Simulation summary

| Compound | System | Functional | Remark | Result |
|---|---|---|---|---|
| amorphous MoO3 with 4.1 OH per nm² (a model of molybdenum's native oxide) | reaction O-H* + Hf(NMe2)4 → O-Hf(NMe2)3* + HNMe2 (Hf(NMe2)4 = tetrakis(dimethylamido)hafnium), 1.46 nm² cell | rev-vdW-DF2//r2SCAN+rVV10 | not checked against measurements; one patch of a glass that a learned potential made | reaction energy between isolated reactants and isolated products, surface annealed -1.80 eV |
| clean TiN(100) surface | reaction [C2H2N3]* + Ru(tmm)(CO)3 → [C2H2N3]Ru(tmm)(CO)2* + CO (Ru(tmm)(CO)3 = tricarbonyl(trimethylenemethane)ruthenium) at a full inhibitor layer of 1,2,4-triazole (bound by triazole → C2H2N3* + ½ H2; 5.6 per nm²), 1.78 nm² periodic slab, gas held at 10 Pa | transition-state theory on rev-vdW-DF2//r2SCAN+rVV10 | not checked against measurements; its electronic state is in doubt; with estimated vibrations | Arrhenius activation energy at 250 °C, relative to the adsorbed state 1.16 eV; log k (base 10, k in s⁻¹) for the surface reaction from the adsorbed state at 250 °C 0.2; base-10 logarithm of the reverse rate coefficient in s⁻¹ at 250 °C 7.9; log10 of the reaction probability per surface collision at 250 °C -13.3 |